We ran PBEsol on r2SCAN+rVV10 geometries on a slab model of the antipolar orthorhombic Pbca ZrO2 (001) surface (free-standing, 6 cation layers) (indexed on a 10.1 × 5.3 × 5.1 Å cell, bare, doped with 2 N for O and 1 O vacancy per 53 Å² cell, dopants in the middle layers) (remark: not checked against measurements; the doped film is only metastable; includes a rearrangement of a face) and found that its energy of solution of nitrogen from NH3, releasing H2O is 2.758 eV per N and its size of the change in the vacuum-level discontinuity caused by doping is 0.69 eV.

We ran LDA on r2SCAN+rVV10 geometries on a vacuum-separated Hf0.5Zr0.5O2 (101) slab containing 6 cation planes and constructed from the tetragonal structure (space group P42/nmc) (indexed on a 3.6 × 3.6 × 5.2 Å cell, Hf and Zr in alternate planes, bare, doped with 1 N for O and 1 F for O per 45 Å² cell, dopants in the second cation layer) (remark: not checked against measurements; the doped film is only metastable) and found that its solution energy of N taking up HF and NH3 and giving off H2O is 1.687 eV per N and its doping-induced change in the vacuum level difference (dopant-side surface minus opposite surface) is -0.76 eV.